Calculated properties

Within r²SCAN, Au diffusing by the vacancy mechanism in divanadium nitride [P-31m, No. 162] (at a V lattice site with a paired V vacancy, rich limits bounded by the pure elements or by spontaneously forming vacancies, no competing compounds included) (remark: this method missed its lab check; diffusion in real samples may be far faster) is found to have an activation energy of diffusion with equilibrium vacancies (V-rich) of 4.82 eV and an activation energy of diffusion with equilibrium vacancies (N-rich) of 3.18 eV.